Calculated properties

Task: estimate the WC result for Fe₉CoPt₂ (No. 12) (+4.5% biaxial strain in the (001) plane).
Answer: density of electronic states g(E) within roughly 0.4 eV on either side of the Fermi level 0.774 states/eV per atom, electron spin polarization in an energy window around E_F -57.10 % and maximum site-projected spin moment 2.821 μB

Task: estimate the HSE06 result for In₄GaN₄As (No. 119).
Answer: density of electronic states g(E) within roughly 0.2 eV on either side of the Fermi level 0.089 states/eV per atom